DFT results

Calculations on a W atom (in F4W; bonded to 4 F, and to 2 O of the surface) of the adsorbed product of the step O-H* + O-WF5* → (O)2WF4* + HF (earlier: WF6 binds at O-H and loses F as HF) on OH-terminated amorphous SiO$_2$ (4.1 OH nm⁻²) (surface coverage 0.69 nm⁻²) with r2SCAN+rVV10 (remark: one small patch, and a learned potential made the glass; the surface is metastable, as it has a lower form; the product may have lower forms) yield a shortest bond length W-F of 1.84 Å, a longest bond length W-F of 1.89 Å, a shortest bond length W-O (to the surface) of 1.87 Å, a longest bond length W-O (to the surface) of 1.88 Å and a height above the adsorbate-free surface's top heavy atom of -0.1 Å.
With r2SCAN+rVV10, we obtain for a W atom (bonded to 6 F, and to O of the surface) of intact adsorbed WF6 on bare, unpassivated (100) MgO (surface coverage 0.71 nm⁻²) (remark: a bond of the surface opens) a shortest bond length W-F of 1.86 Å, a longest bond length W-F of 1.93 Å, a bond length W-O (to the surface) of 1.94 Å and a height above the adsorbate-free surface's top heavy atom of 2.4 Å.